With r2SCANh, of the electrons alone, at long wavelengths, we obtain for Ag$_{7}$HgNb$_{7}$O$_{24}$Zr (space group R3, rhombohedral) an optical refractive index of 2.348 and a birefringence magnitude of 0.097.
Calculations on Ir$_{8}$NbSb$_{8}$Sc$_{4}$V$_{3}$ (space group C2, monoclinic) with Meep, on r2SCAN with the gap of HSE06 yield a wire-grid polarizer extinction ratio at 365 nm of 58.3 dB and a WGP transmission T (λ = 365 nm) of 58 %.
Calculations on MnNi6Cu (space group Fm-3m) with r2SCAN yield a calculated density of 8.92 g/cm3, a ΔE vs. competing phases of 58 meV per atom, an E$_{coh}$ of 4.42 eV per atom and an electronic density of states at the Fermi level N(E$_{F}$) of 0.93 per eV per atom.
Calculations on the (331) surface of AuLiZn$_{2}$ (space group Fm$\bar{3}$m, cubic) with r2SCAN yield an electron work function of 3.89 eV.